According to PBEsol, a (010)-oriented surface of Cs2Li3Br5 (C2/m) (6.5 Å film) has an electron affinity of 1.66 eV. At the HSE06 level, a (001)-oriented surface of bismuth oxyselenide (C2/c) (11.5 Å film) shows an electron affinity of 3.97 eV. According to PBEsol, a (010)-oriented surface of CoTiRhSe4 (Cm) (3.5 Å film) has an electron affinity of 4.81 eV. According to TASK, a (010)-oriented surface of HgSbTeI (Cm) (10.6 Å film) has an electron affinity of 3.61 eV. According to HISS+SOC, the (110) surface of InGaNAs (Pmc21) (6.6 Å film) has an electron affinity of 3.95 eV. At the rSCAN level, a sheet of Y2CI2 (R-3m) (2 layers) shows an electron affinity of 4.58 eV. According to rev-vdW-DF2, a (110)-oriented surface of TiRuO3 (P21/m) (10.8 Å film) has an electron affinity of 4.63 eV. At the PBEsol level, the (010) surface of ScTaO4 (Pmn21) (12.6 Å film) shows an electron affinity of 3.10 eV.